Computed values

RPBE-D3//r2SCAN+rVV10 gives O₂ on α-cristobalite SiO₂(101) with 4.9 F/nm² (coverage 0.61 per nm², intact) (remark: not checked against measurements) an E_ads (negative for stable adsorption) of -0.10 eV.